Computed values

Formula	Symmetry	System	Method	Ground-state q$_{Bader}$(Y) [e]	Defect-induced change in the Bader charge on yttrium [e]
cubic Y$_{2}$O$_{3}$	Ia$\bar{3}$	Ge$_{\mathrm{Y}}$–V$_{\mathrm{O}}$, charge +3, on the Y site with 6 O at 2.25 to 2.33 Å, atom: Y with 5 O at 2.12 to 2.43 Å, 2.5 Å from the defect	DFT-r2SCAN	2.17	-0.04